First-principles data

DD-RSH-CAM predicts that a fluorine dopant on an arsenic site (F<sub>As</sub>) in AlAs<sub>4</sub>In<sub>3</sub> (P-43m, #215) (alloy with an ordered atomic arrangement) has a d<sub>min</sub>(F–Al), q = +2 of 1.70 Å, a magnitude of the F displacement from its lattice site for defect charge +2 of 0.73 Å, a d<sub>min</sub>(F–Al), q = 0 of 1.71 Å and a magnitude of the F displacement from its lattice site for defect charge 0 of 1.15 Å.
DD-RSH-CAM gives F on O's site in α-Al2O3 (R-3c) (remark: this charge state isn't settled) a d<sub>min</sub>(F–Al), q = +1 of 1.95 Å, a magnitude of the F displacement from its lattice site for defect charge +1 of 0.11 Å, a d<sub>min</sub>(F–Al), q = -1 of 1.70 Å and a magnitude of the F displacement from its lattice site for defect charge -1 of 1.14 Å.